Calculated properties

## tetragonal Ca₂CrO₄ (calcium chromium oxide) (I4/mmm), ↑↓↑↓ spin stacking of (101) planes
HSE06 results
net magnetic moment μ: 0.0 Bohr magnetons per atom

## monoclinic Nb₃V₂Te₄ (niobium vanadium telluride) (Cm)
HSE06 results
calculated VBM–CBM gap: 0.0 eV

## monoclinic Sc₄SSe₅ (C2/m), +0.8% [100] uniaxial strain
r2SCAN results
atomic volume: 24 A^3/atom

## rhombohedral Ag₂TeCl₆ (R3̄), +1% (112̄0) biaxial strain
r2SCAN+D3(BJ) results
atomic volume: 25 A^3/atom

## tetragonal Sr₂RuPbO₆ (strontium ruthenium lead oxide) (P4/mmm)
PBEsol results
net magnetic moment μ: 0.2 Bohr magnetons per atom

## tetragonal CsCuBr₃ (cesium tribromocuprate(II)) (I4/mmm)
r2SCAN results
heat of formation: -1.2 eV atom⁻¹

## orthorhombic Ca₂SnO₄ (dicalcium stannate) (Pbam), +3% (100) biaxial strain
rigid-ion Morse (force field) results
strain-induced change in total energy: 17.36 meV atom⁻¹
average in-plane normal stress (+ tensile, − compressive): 6.739 GPa

## tetragonal intermetallic Mg₂ScHg (I4/mmm)
PET-OMat-S (machine-learned potential) results
elastic stiffness c44: 40.00 GPa
Poisson's ratio from the Hill-averaged bulk and shear moduli: 0.292
isotropic aggregate VP: 3.916 km s⁻¹
transverse sound velocity vt of the polycrystalline aggregate: 2.123 km s⁻¹
elastic-constant Debye temperature TD: 252.1 K